{"formula": "rock-salt rubidium bromide", "sg": "Fm3̄m", "case": "-3% uniaxial strain along [001], other dimensions held", "xc": "PET-OMAD-S (machine-learned potential)", "total energy per atom referenced to zero strain [meV/atom]": 4.156, "σ (uniaxial, tension positive) [GPa]": -1.221}
{"formula": "hexagonal WSi2", "sg": "P6222", "case": "-4.5% biaxial strain in the (0001) plane, other dimensions held", "xc": "PBE", "total energy per atom referenced to zero strain [meV/atom]": 103.1, "direction-averaged in-plane stress σip (positive for tension) [GPa]": -30.16}
{"formula": "wurtzite MgO", "sg": "P63mc", "case": "+3% biaxial strain in the (11-20) plane, other dimensions held", "xc": "vdW-DF", "total energy per atom referenced to zero strain [meV/atom]": 15.98, "direction-averaged in-plane stress σip (positive for tension) [GPa]": 6.463}
{"formula": "SbNbO4", "sg": "Pna21", "case": "-1% biaxial strain in the (001) plane", "xc": "MACE-MPA-0 (machine-learned potential)", "total energy per atom referenced to zero strain [meV/atom]": 1.192, "direction-averaged in-plane stress σip (positive for tension) [GPa]": -1.333}
{"formula": "stannite-type copper zinc tin sulfide", "case": "-3% uniaxial strain along [001]", "xc": "PBE", "total energy per atom referenced to zero strain [meV/atom]": 2.907, "σ (uniaxial, tension positive) [GPa]": -1.432}
{"formula": "BaTiO3", "sg": "Amm2", "case": "+3.6% biaxial strain in the (001) plane, other dimensions held", "xc": "LDA", "total energy per atom referenced to zero strain [meV/atom]": 37.31, "direction-averaged in-plane stress σip (positive for tension) [GPa]": 12.21}
{"formula": "Ni2CuSn", "sg": "R3m", "case": "+1% biaxial strain in the (0001) plane", "xc": "SevenNet-0 (machine-learned potential)", "total energy per atom referenced to zero strain [meV/atom]": 1.241, "direction-averaged in-plane stress σip (positive for tension) [GPa]": 1.544}
{"formula": "delta′-dititanium nitride", "sg": "I4₁/amd", "case": "+2% biaxial strain in the (100) plane", "xc": "GFN1-xTB (tight binding)", "total energy per atom referenced to zero strain [meV/atom]": 4.332, "direction-averaged in-plane stress σip (positive for tension) [GPa]": 2.829}
{"formula": "TiTa6", "sg": "R-3", "case": "+2.25% biaxial strain in the (0001) plane, other dimensions held", "xc": "EAM (force field)", "total energy per atom referenced to zero strain [meV/atom]": 21.16, "direction-averaged in-plane stress σip (positive for tension) [GPa]": 7.910}
{"formula": "Mg₃Zn₅O₈", "sg": "Pm", "case": "+1.5% shear strain between [001] and [010]", "xc": "PBE", "total energy per atom referenced to zero strain [meV/atom]": 0.369, "τ_shear [GPa]": 0.635}
{"formula": "YScTa2O8", "sg": "C2", "case": "+1.5% biaxial strain in the (001) plane, other dimensions held", "xc": "MACE-MPA-0 (machine-learned potential)", "total energy per atom referenced to zero strain [meV/atom]": 5.355, "direction-averaged in-plane stress σip (positive for tension) [GPa]": 4.544}
{"formula": "SnSiO4", "sg": "Cmmm", "case": "+2% biaxial strain in the (010) plane", "xc": "PBE", "total energy per atom referenced to zero strain [meV/atom]": 15.74, "direction-averaged in-plane stress σip (positive for tension) [GPa]": 12.17}
{"formula": "PbVCO", "sg": "P3m1", "case": "+2.25% shear strain between [1-100] and [0001]", "xc": "PBE", "remark": "doubtful: it includes the strain energy of another functional's geometry", "total energy per atom referenced to zero strain [meV/atom]": 0.291}
{"formula": "Ge₃Si", "sg": "P4̄m2", "case": "+2% uniaxial strain along [001]", "xc": "GFN1-xTB (tight binding)", "total energy per atom referenced to zero strain [meV/atom]": 2.168, "σ (uniaxial, tension positive) [GPa]": 1.488}
{"formula": "Pb6OTe5", "sg": "C2/m", "case": "+1.2% biaxial strain in the (001) plane", "xc": "PBE", "total energy per atom referenced to zero strain [meV/atom]": 1.118, "direction-averaged in-plane stress σip (positive for tension) [GPa]": 0.446}
{"formula": "In₂AlSb₃", "sg": "P3m1", "case": "-1% uniaxial strain along [11-20]", "xc": "PBE", "total energy per atom referenced to zero strain [meV/atom]": 0.465, "σ (uniaxial, tension positive) [GPa]": -0.508}